First-principles data

With RPBE//rev-vdW-DF2, we obtain for CH$_{2}$CHCH* → CHCHCH* + H* on the Ni/Si-terminated NiSi(010) surface (lattice parameters b < a < c) an E$_{a}$ from the adsorbed reactant of 0.97 eV.

With optB88-vdW//rev-vdW-DF2, we obtain for the elementary step chd* → cyclo[CH$_{2}$CHCHCHCHCH]* + H* on Mo(110) with coadsorbed (CH$_{3}$)$_{3}$CN at 2.9 per nm² (1.75 nm² cell, chd: 1,3-cyclohexadiene) (remark: the same calculation in rev-vdW-DF2 missed its lab check on clean surfaces' barriers) an E$_{a}$ from the adsorbed reactant of 0.36 eV.

With rev-vdW-DF2, we obtain for the decomposition of surface-bound HCHO to surface-bound HCO and H on Ru(0001) with 5.9 coadsorbed CH$_{3}$ per nm² (slab cell with a surface area of 1.02 nm²) (remark: this method missed its lab check on clean surfaces' barriers) an E$_{a}$ from the adsorbed reactant of 0.12 eV and a change in transition-state energy from the clean surface, with both energies relative to the gas of 0.24 eV.

Calculations on the reaction Rh(CH2CHCHCH2)(Cp)* → Rh(cyclo[CCHCHCHCH])(CH2CHCHCH2)* + H* on Rh(211) precovered with 7.9 O per nm² (slab cell with a surface area of 1.78 nm²) with r2SCAN+rVV10//rev-vdW-DF2 (remark: the same calculation in rev-vdW-DF2 missed its lab check on clean surfaces' barriers; the surface itself rearranges; the layer rearranges into a higher form than its reference, and a lower one may exist; the slab's lower magnetic state isn't used) yield an E$_{a}$ from the adsorbed reactant of 0.75 eV, a transition-state energy relative to the gas-phase reactant of -1.57 eV and a change in transition-state energy from the clean surface, with both energies relative to the gas of 2.30 eV.